Simulation summary

Task: estimate the r2SCAN meta-GGA result for the Ni3Si/Si(100) interface, with segregated Bi.
Answer: specific interfacial energy 1.04 J/m²

Q: What does r2SCAN meta-GGA give for the HfNi2Si2/4H-SiC(000-1) interface?
A: The specific interfacial energy is 1.36 J/m².

Task: estimate the r2SCAN meta-GGA result for largely disordered Ti3Be on amorphous HfO2 (remark: a learned potential made the glass; this method failed its lab check).
Answer: EWF 3.727 eV

Q: What does r2SCAN with HSE06 band edges give for the PtSi/InGaP2(110) interface (remark: this method failed a lab check: a barrier's change between two contacts on one III–V crystal; this method failed a lab check: a barrier's change between two nitrides or other such compounds on Si or Ge)?
A: The φBn is 0.88 eV and the φBp is 0.85 eV.

Q: What does r2SCAN with HSE06 band edges give for HfNi2Ga on Cd2SeTe(001) (remark: this method failed its lab check)?
A: The φBn is -0.11 eV and the φBp is 1.20 eV.

Q: What does r2SCAN+rVV10 with HSE06 band edges give for Ba3P2O8(0001) [R-3m]/Ba3V2O8(0001) [R-3m]?
A: The valence band lineup (film measured from the substrate) is 0.00 eV and the conduction band lineup (film measured from the substrate) is 1.72 eV.

Q: What does r2SCAN meta-GGA give for Ni2In3 on N-terminated diamond(110)?
A: The specific interfacial energy is 6.37 J/m².

Task: estimate the r2SCAN with HSE06 band edges result for the TaAl3/c-BN(110) interface (remark: this method failed its lab check).
Answer: φBn 2.73 eV and φBp 3.05 eV

Q: What does r2SCAN+rVV10 with HSE06 band edges give for TaSi2(0001) [P6422]/AgLaOS(102) [P4/nmm] (remark: this method failed a lab check: a barrier's change between two metals on one substrate)?
A: The φBn is 0.72 eV and the φBp is 1.67 eV.

Task: estimate the r2SCAN+rVV10 result for the ScNi2(110) [Fd-3m]/InGaAs2(112) [P-4m2] [zincblende (110)] interface (remark: this method failed a lab check: work of separation).
Answer: work of interfacial separation 2.59 J/m²

Task: estimate the r2SCAN+rVV10 result for the Cu2SnTe3(010) [Imm2]/Ca2Ta2O7(110) [Fd-3m] interface (remark: this method failed a lab check: work of separation).
Answer: work of interfacial separation 0.31 J/m²

Q: What does r2SCAN+rVV10 give for Ag(111) on top of BaO(110) (remark: this method failed a lab check: a work of adhesion's change between two substrates)?
A: The work of separation (WoS) is 0.80 J/m², the work of adhesion Wad (at most 2γ_metal) is 0.80 J/m² and the equilibrium wetting angle θeq is 111 °.

Q: What does dielectric-dependent PBE0 give for a-B0.7Ga0.3O1.5/ML MoS2 (remark: a learned potential made the glass; this method failed its lab check)?
A: The theoretical insulator band gap is 8.004 eV.

Task: estimate the r2SCAN+rVV10 with HSE06 band edges result for I-42d CuAlTe2(110) on I-42d CuGaTe2(110) (remark: this method missed its lab check).
Answer: conduction band lineup (film measured from the substrate) 0.62 eV

Task: estimate the a dielectric-dependent hybrid + spin-orbit coupling result for the β-Al0.25In0.5Ga1.25O3/β-Ga0.75Al1.25O3 heterojunction (substrate: β-Ga2O3(010)) (remark: this method failed a lab check: barrier for holes).
Answer: valence band lineup (first layer measured from the second layer) 0.212 eV

Task: estimate the r2SCAN+rVV10 result for the PdHg(101) [P4/mmm]/MgNb2O6(110) [Pbcn] interface (remark: this method failed a lab check: work of separation).
Answer: work of interfacial separation 0.65 J/m²

Task: estimate the HSE06 + spin-orbit coupling result for Ge/In0.25Al0.75As on Ge(110).
Answer: valence band lineup (first layer measured from the second layer) 0.929 eV, theoretical band gap of the first layer 0.716 eV and theoretical band gap of the second layer 1.659 eV

Q: What does dielectric-dependent PBE0 give for a-Sr0.6La0.4O1.2/4H-SiC (remark: a learned potential made the glass)?
A: The theoretical insulator band gap is 4.453 eV.

Q: What does r2SCAN+rVV10 give for the RbLaO2(10-14) [R-3m]/SiC(110) [F-43m] interface?
A: The work of interfacial separation is 1.10 J/m², the shortest film–substrate distance is 1.63 angstrom and the interface dipole (ID) is -2.54 eV.

Task: estimate the r2SCAN with HSE06 band edges result for the ZrW2/Ge(111) interface (remark: this method failed its lab check).
Answer: φBn 0.48 eV and φBp 0.17 eV

Q: What does r2SCAN+rVV10 give for the Cu(110) [Fm-3m]/LaYO3(001) [Pnma] interface?
A: The shortest film–substrate distance is 2.02 angstrom.

Task: estimate the r2SCAN+rVV10 result for the MgSiN2(120) [Pna21]/Ga3PO7(11-20) [R3m] interface.
Answer: shortest film–substrate distance 1.70 angstrom

Q: What does r2SCAN+rVV10 give for a vertical SnSe/BiOI heterostructure of monolayers (remark: unreliable, as it has next to no gap)?
A: The Eb is 15.02 meV Å⁻², the separation between the two sheets is 3.537 angstrom and the interfacial dipole shift is 0.081 eV.

Q: What does r2SCAN meta-GGA give for TaTl on amorphous HfO2 (remark: a learned potential made the glass)?
A: The electrode work function (WF) after interface cleavage is 3.808 eV and the rigid work of separation is 0.622 J/m².

Q: What does r2SCAN with HSE06 band edges give for a crystalline Hf3ZrN4 gate on a-HfSiO4 (remark: a learned potential made the glass; doubtful)?
A: The φBp is 3.118 eV.

Q: What does a dielectric-dependent hybrid + spin-orbit coupling give for the La0.5Y0.5Al0.75In0.25O3/LaSc0.5Ga0.5O3 heterojunction (substrate: NaNbO3(001)) (remark: this method failed a lab check: barrier for electrons)?
A: The conduction band lineup (second layer measured from the first layer) is -0.025 eV.

Task: estimate the r2SCAN+rVV10 result for the AgGaSe2(103) [I-42d]/AgGaS2(103) [I-42d] interface.
Answer: work of separation (WoS) 1.37 J/m², shortest cross-interface distance d_min 2.29 angstrom and interfacial dipole step Δ_dip -0.62 eV

Q: What does HSE06 hybrid DFT give for TiSi(010)/Si(110) interface with interstitial O (areal density 1.59 × 10¹⁴ cm⁻²) (remark: a nearly equal site gives another shift; the contact is strongly strained; an idealized interface; the same calculation in r2SCAN failed its lab check)?
A: The dopant segregation energy (interface minus Si bulk) is -0.45 eV, the ΔE_seg (TiSi bulk → interface) is -1.93 eV and the ΔE for impurity transfer (bulk Si → bulk TiSi) is 1.47 eV.

Q: What does a dielectric-dependent hybrid + spin-orbit coupling give for the CaZrO3/Sr0.5Ba0.5TiO3 heterojunction (substrate: CaZrO3(001))?
A: The valence band lineup (first layer measured from the second layer) is -0.822 eV, the theoretical band gap of the first layer is 6.155 eV and the theoretical band gap of the second layer is 3.195 eV.

Task: estimate the r2SCAN+rVV10 result for the WSi2(110) [I4/mmm]/K3Sb(0001) [P63/mmc] interface.
Answer: shortest film–substrate distance 2.64 angstrom and interface dipole (ID) 2.65 eV

Task: estimate the r2SCAN with HSE06 band edges result for the ZrIr3/Ge(111) interface (remark: this method failed its lab check).
Answer: φBn 0.57 eV and φBp 0.08 eV

Task: estimate the r2SCAN with HSE06 band edges result for the Ni2Si/InP(100) interface (remark: this method failed a lab check: a barrier's change between two contacts on one III–V crystal; this method failed a lab check: a barrier's change between two nitrides or other such compounds on Si or Ge).
Answer: φBn 0.44 eV and φBp 0.90 eV